First-principles data

r²SCAN+rVV10 gives adsorbed CF on a bare monoclinic HfO2 (-111) surface (molecular adsorption, coverage 0.76 nm⁻²) (remark: at best metastable, as a reacted form is lower in r2SCAN+rVV10; a bond of the surface opens) a sum of the net atomic Bader charges over the adsorbate of -0.01 e, a vacuum energy level shift on adsorption of 0.33 eV and an absolute Hirshfeld spin moment of the adsorbate of 0.64 μ_B.